At the HSE12s level, Co2FeSn3 in Cmmm (remark: not the ground state) shows a calculated band gap of 0.00 eV. At the PET-OMAD-S (machine-learned potential) level, GeSi5 in P2/m shows a bulk modulus of 84 GPa.